Calculated properties

gas-phase dissociative ionization e⁻ + CuH(vtms) → CuH + SiMe3(vinyl)⁺ + 2 e⁻, vtms: vinyltrimethylsilane; PBE0-D3(BJ)//ωB97X-D3(BJ) (remark: not checked against measurements); thermodynamic threshold (T = 0 K) 10.16 eV
thiophene adsorbed on α-quartz SiO2(0001) with 9.7 geminal silanols per nm², molecular adsorption, coverage 0.70 nm⁻²; r²SCAN+rVV10; Q_Bader(adsorbate), net 0.02 e; adsorbate-induced shift of the vacuum level -0.14 eV
aluminum nitride [#186], periodically ordered alloy containing 1 Ge_Al per 8 Al lattice sites, B4 parent lattice, cell formula Al₇GeN₈, cell symmetry P3m1, total charge 0; GGA-PBEsol; average lattice constant a (per host unit cell) 3.138 angstrom; mean cell parameter c, normalised to the host cell 5.071 angstrom
defect-free freestanding 1H-WSe₂ monolayer with one Ne atom on it; transition-state theory on rev-vdW-DF2 on r²SCAN+rVV10 geometries (remark: not checked against measurements; rough, by a factor of ten or more; no tunnelling); base-10 logarithm of the membrane-crossing rate per opening in s⁻¹ from the gas phase at 1 bar and 25 °C -121.0; base-10 logarithm of the membrane-crossing rate per opening in s⁻¹ from the gas phase at 1 bar and 400 °C -50.2
reduced-density amorphous InGaZnO₄ (ρ = 5.24 g cm⁻³), In atom (bonded to 5 O and 1 H; to 6 O without the defect; 2.19 Å from the defect) at an O vacancy holding one H (charge -1; as H on metal; the missing O was bonded to 2 In and 1 Ga; nearest metals Ga at 1.8 Å, In at 2.2 Å, In at 2.5 Å, Ga at 3.2 Å and In at 3.5 Å); r²SCAN (remark: such values missed their lab check, which had only other elements; a learned potential made the glass; metals trap two of the electrons, and in HSE06 such forms are almost never as stable as charge +1; includes a lasting rearrangement of the glass); ¹¹⁵In quadrupolar coupling constant C_Q -164 MHz; quadrupole asymmetry parameter η 0.62
orthorhombic divanadium phosphide [#62]; r²SCAN+rVV10//rev-vdW-DF2 (remark: not checked against measurements); Δ_fH at T = 298 K, harmonic, referenced to V(s) + black P -0.886 eV per atom
gas-phase ion-pair formation e⁻ + Ga(Me-amd) → Ga⁺ + Me-amd⁻ + e⁻, Me-amd: N,N'-dimethylacetamidinato; CCSD(T)//ωB97X-D3(BJ) (remark: not checked against measurements); thermodynamic threshold (T = 0 K) 7.93 eV
β-silicon nitride, B–C defect pair (B_Si–C_Si), charge +1, spin 1, about Cs symmetry, nucleus: N with 1 B at 1.57 Å and 2 Si at 1.73 Å, 2.45 Å from the atom with the most spin, mean of 2 alike; HSE; nitrogen-14 hyperfine interaction tensor eigenvalue closest to zero 3.22 MHz; ¹⁴N principal hyperfine coupling constant (middle by magnitude) 3.39 MHz; largest-magnitude principal value of the ¹⁴N hyperfine tensor 11.5 MHz; core-polarization contribution to the ¹⁴N isotropic hyperfine coupling constant -2.53 MHz